- Ba₄Mg₃Ag (P4/mmm, #123), magnesium-site indium (14-fold site), 1 in 12: DFT (LDA) (remark: doubtful: it includes the strain energy of another functional's geometry) substitution energy E_sub -1.0 eV